Simulation summary

When N on O's site in amorphous InGaZnO4 of low density (5.53 g/cm³) (at an O site originally bonded to Ga at 1.88 Å, Zn at 1.96 Å, Zn at 2.03 Å, Zn at 2.12 Å) is calculated with DD-PBE0 (remark: a learned potential made the glass; not checked against measurements, and a related check on crystals missed; one site in one model; includes a lasting rearrangement of the glass), the transition level below conduction band (+1/-1) is 1.19 eV and the transition level above valence band (+1/-1) is 2.27 eV.
When an O atom (bonded to 2 In and 1 Ga; 2.53 Å from the defect) at an O vacancy holding two H (charge 0; as two H on metals; the missing O was bonded to 1 In and 2 Ga; nearest metals Ga at 1.9 Å, Ga at 2.0 Å, In at 2.3 Å, In at 3.2 Å and Ga at 3.2 Å) in In-Ga-O in the amorphous phase (In:Ga at. ratio 3:1) is calculated with HSE06 on r2SCAN geometries (remark: such values missed their lab check; a learned potential made the glass), the quadrupole coupling C_Q of ¹⁷O is 5.54 MHz.
When Gd-doped wurtzite AlN with Gd on 16.7% of cation sites (cell and ions relaxed to zero stress, one Al40Gd8N48 SQS cell, single ferroelectric domain) is calculated with r2SCAN (remark: not checked against measurements), the elastic constant C11 is 312 GPa, the elastic constant C12 is 134 GPa, the elastic constant C13 is 113 GPa, the elastic constant C33 is 301 GPa and the elastic constant C44 is 92 GPa.
When ZnO (P63mc) with Nb on 2.08% of the Zn sites (8.8×10²⁰ cm⁻³) (periodic array of neutral dopants, at the undoped r2SCAN lattice, site symmetry m, no spin-orbit coupling) is calculated with r2SCAN (remark: not checked against measurements; another form is close in energy, and other methods may prefer it; the Fermi level is uncertain), the Fermi level above the conduction band edge is 1.443 eV.
We ran a mean-field microkinetic model on RPBE//rev-vdW-DF2 (worse than guessing on published processes) on AB-type thermal ALD of Rh on Rh(111) (A = [RhCl(CO)2]2, B = H2O) (doses: 10 Pa for 2 s then 100 Pa for 10 s, with 5 s purges) (remark: this model missed its lab check; the model has no sink for the precursor's carbon, so any that stays limits growth; no growth of Rh; that may be false, as this functional puts deposition too far uphill) and found that its net Rh growth per cycle (100 °C) is 0.0059 atoms/nm².
When a junction of two bcc W(110) electrodes separated by O at 28.2 atoms per nm² (stack given from the bottom upwards, close-packed rows aligned) is calculated with r2SCAN (remark: this method missed its lab check; an idealized interface; a small or negative work is unsure; a lower structure may exist), the work of separation (at the weakest cut) is 0.09 J/m².
We ran r2SCAN + a Boltzmann size-effect model on CuAuSn (space group I4/mmm) ((001) top surface, current along [100], single crystal with fully diffuse surfaces) (remark: not checked against measurements; its bulk resistivity comes from a calculation that missed its lab check) and found that its square-wire resistivity at 295 K (5 nm wide) is 28.4 μΩ cm, its square-wire resistivity at 295 K (10 nm wide) is 18.5 μΩ cm and its square-wire resistivity at 295 K (20 nm wide) is 13.5 μΩ cm.
We ran LAK + a wind-force scattering model on the jump of one solute Pd atom into a neighboring Nb vacancy in cubic Nb (space group Im-3m) (jump vector (0.5, 0.5, 0.5) in fractional coordinates, jump length 2.86 Å) (remark: the same calculation in r2SCAN missed its lab check; its sign is often wrong in transition metals) and found that its electron-wind coefficient K, the wind's effective charge times the resistivity (negative if pushed along the electron flow) (current along the jump) is 56 μΩ cm.